Calculated properties

Tl3AsS4 (Pnma)
functional: r2SCAN+rVV10
phonon cut-off frequency ν_max: 414 cm^-1
highest zone-centre LO frequency: 414 cm^-1
first moment of the normalized phonon density of states: 146 cm^-1
Debye temperature from the mean phonon frequency: 280 K
maximum phonon gap width Δω_max: 136 cm^-1
zero-point energy: 27.1 meV/atom

MnCoGe (Pnma)
functional: DFT-r2SCAN
phonon cut-off frequency ν_max: 317 cm^-1
first moment of the normalized phonon density of states: 199 cm^-1
Debye temperature from the mean phonon frequency: 382 K
maximum phonon gap width Δω_max: 0 cm^-1
zero-point energy: 37.0 meV/atom
specific heat at constant volume at 298 K: 0.369 J g⁻¹ K⁻¹

CaLaFeTiO6 (Pc)
functional: r2SCAN+U
phonon cut-off frequency ν_max: 747 cm^-1
first moment of the normalized phonon density of states: 326 cm^-1
Debye temperature from the mean phonon frequency: 626 K
maximum phonon gap width Δω_max: 123 cm^-1
zero-point energy: 60.7 meV/atom
specific heat at constant volume at 298 K: 0.526 J g⁻¹ K⁻¹

tetragonal AsFMnSr (No. 129)
functional: DFT-r2SCAN
phonon cut-off frequency ν_max: 369 cm^-1
highest zone-centre LO frequency: 364 cm^-1
first moment of the normalized phonon density of states: 177 cm^-1
Debye temperature from the mean phonon frequency: 339 K
maximum phonon gap width Δω_max: 0 cm^-1
zero-point energy: 32.8 meV/atom

orthorhombic F₄Ti (No. 62)
functional: r2SCAN+rVV10
phonon cut-off frequency ν_max: 842 cm^-1
highest zone-centre LO frequency: 842 cm^-1
first moment of the normalized phonon density of states: 314 cm^-1
Debye temperature from the mean phonon frequency: 602 K
maximum phonon gap width Δω_max: 22 cm^-1
zero-point energy: 58.3 meV/atom

monoclinic O₁₂Rh₂Se₄Sr (No. 10)
functional: DFT-r2SCAN
phonon cut-off frequency ν_max: 847 cm^-1
first moment of the normalized phonon density of states: 369 cm^-1
Debye temperature from the mean phonon frequency: 708 K
maximum phonon gap width Δω_max: 63 cm^-1
zero-point energy: 68.7 meV/atom
specific heat at constant volume at 298 K: 0.443 J g⁻¹ K⁻¹

orthorhombic InO₄P (No. 62)
functional: DFT-r2SCAN
phonon cut-off frequency ν_max: 1193 cm^-1
highest zone-centre LO frequency: 1193 cm^-1
first moment of the normalized phonon density of states: 479 cm^-1
Debye temperature from the mean phonon frequency: 919 K
maximum phonon gap width Δω_max: 228 cm^-1
zero-point energy: 89.1 meV/atom

hexagonal CaZn₅ (No. 191)
functional: DFT-r2SCAN
phonon cut-off frequency ν_max: 254 cm^-1
first moment of the normalized phonon density of states: 138 cm^-1
Debye temperature from the mean phonon frequency: 265 K
maximum phonon gap width Δω_max: 0 cm^-1
zero-point energy: 25.7 meV/atom
specific heat at constant volume at 298 K: 0.391 J g⁻¹ K⁻¹

rhombohedral I₁₂MnTb₇ (No. 148)
functional: r2SCAN+rVV10
remark: may be too low, without LO-TO splitting
phonon cut-off frequency ν_max: 224 cm^-1

hexagonal Co₇W (No. 187)
functional: DFT-r2SCAN
phonon cut-off frequency ν_max: 295 cm^-1
first moment of the normalized phonon density of states: 195 cm^-1
Debye temperature from the mean phonon frequency: 375 K
maximum phonon gap width Δω_max: 0 cm^-1
zero-point energy: 36.3 meV/atom
specific heat at constant volume at 298 K: 0.309 J g⁻¹ K⁻¹

rhombohedral Ba₄HfO₁₂Ru₃ (No. 166)
functional: DFT-r2SCAN
phonon cut-off frequency ν_max: 810 cm^-1
first moment of the normalized phonon density of states: 301 cm^-1
Debye temperature from the mean phonon frequency: 578 K
maximum phonon gap width Δω_max: 102 cm^-1
zero-point energy: 56.0 meV/atom
specific heat at constant volume at 298 K: 0.332 J g⁻¹ K⁻¹

monoclinic GaH₈LiN₄ (No. 4)
functional: r2SCAN+rVV10
phonon cut-off frequency ν_max: 3569 cm^-1
first moment of the normalized phonon density of states: 1123 cm^-1
Debye temperature from the mean phonon frequency: 2154 K
maximum phonon gap width Δω_max: 1832 cm^-1
zero-point energy: 208.8 meV/atom
specific heat at constant volume at 298 K: 1.23 J g⁻¹ K⁻¹

tetragonal AlCrNiO₄ (No. 76)
functional: r2SCAN+U
phonon cut-off frequency ν_max: 743 cm^-1
highest zone-centre LO frequency: 738 cm^-1
first moment of the normalized phonon density of states: 426 cm^-1
Debye temperature from the mean phonon frequency: 818 K
maximum phonon gap width Δω_max: 0 cm^-1
zero-point energy: 79.3 meV/atom

hexagonal FeGaLa₃S₇ (No. 173)
functional: DFT-r2SCAN
phonon cut-off frequency ν_max: 387 cm^-1
highest zone-centre LO frequency: 387 cm^-1
first moment of the normalized phonon density of states: 184 cm^-1
Debye temperature from the mean phonon frequency: 354 K
maximum phonon gap width Δω_max: 31 cm^-1
zero-point energy: 34.3 meV/atom

Ni2P5O15 (P2/c)
functional: r2SCAN+U
remark: may be too low, without LO-TO splitting
phonon cut-off frequency ν_max: 1277 cm^-1

KNiGa2(PO4)3·2H2O (C2/c)
functional: r2SCAN+U
phonon cut-off frequency ν_max: 3584 cm^-1
highest zone-centre LO frequency: 3584 cm^-1
first moment of the normalized phonon density of states: 667 cm^-1
Debye temperature from the mean phonon frequency: 1280 K
maximum phonon gap width Δω_max: 1753 cm^-1
zero-point energy: 124.1 meV/atom

tetragonal BLiO₄Si (No. 82)
functional: DFT-r2SCAN
phonon cut-off frequency ν_max: 1182 cm^-1
highest zone-centre LO frequency: 1182 cm^-1
first moment of the normalized phonon density of states: 586 cm^-1
Debye temperature from the mean phonon frequency: 1124 K
maximum phonon gap width Δω_max: 93 cm^-1
zero-point energy: 108.9 meV/atom

triclinic CrF₆In₂ (No. 2)
functional: r2SCAN+U
phonon cut-off frequency ν_max: 588 cm^-1
highest zone-centre LO frequency: 588 cm^-1
first moment of the normalized phonon density of states: 239 cm^-1
Debye temperature from the mean phonon frequency: 459 K
maximum phonon gap width Δω_max: 30 cm^-1
zero-point energy: 44.5 meV/atom

orthorhombic AlCa₂CrO₅ (No. 46)
functional: r2SCAN+U
phonon cut-off frequency ν_max: 896 cm^-1
highest zone-centre LO frequency: 888 cm^-1
first moment of the normalized phonon density of states: 383 cm^-1
Debye temperature from the mean phonon frequency: 735 K
maximum phonon gap width Δω_max: 0 cm^-1
zero-point energy: 71.3 meV/atom

Cs2Al2Sb2O7 (P-3m1)
functional: DFT-r2SCAN
phonon cut-off frequency ν_max: 1036 cm^-1
highest zone-centre LO frequency: 1036 cm^-1
first moment of the normalized phonon density of states: 346 cm^-1
Debye temperature from the mean phonon frequency: 663 K
maximum phonon gap width Δω_max: 186 cm^-1
zero-point energy: 64.3 meV/atom

Gd2Sn2O7 (Fd-3m)
functional: DFT-r2SCAN
phonon cut-off frequency ν_max: 752 cm^-1
first moment of the normalized phonon density of states: 337 cm^-1
Debye temperature from the mean phonon frequency: 647 K
maximum phonon gap width Δω_max: 33 cm^-1
zero-point energy: 62.7 meV/atom
specific heat at constant volume at 298 K: 0.324 J g⁻¹ K⁻¹

monoclinic AsBr₂PSr₄ (No. 10)
functional: r2SCAN+rVV10
phonon cut-off frequency ν_max: 280 cm^-1
highest zone-centre LO frequency: 280 cm^-1
first moment of the normalized phonon density of states: 121 cm^-1
Debye temperature from the mean phonon frequency: 233 K
maximum phonon gap width Δω_max: 0 cm^-1
zero-point energy: 22.5 meV/atom

triclinic AlInSe₂Te₂Zn (No. 1)
functional: r2SCAN+rVV10
phonon cut-off frequency ν_max: 367 cm^-1
highest zone-centre LO frequency: 367 cm^-1
first moment of the normalized phonon density of states: 151 cm^-1
Debye temperature from the mean phonon frequency: 290 K
maximum phonon gap width Δω_max: 91 cm^-1
zero-point energy: 28.1 meV/atom

tetragonal Cu₂O₄Zn (No. 88)
functional: DFT-r2SCAN
phonon cut-off frequency ν_max: 672 cm^-1
highest zone-centre LO frequency: 663 cm^-1
first moment of the normalized phonon density of states: 360 cm^-1
Debye temperature from the mean phonon frequency: 690 K
maximum phonon gap width Δω_max: 118 cm^-1
zero-point energy: 66.9 meV/atom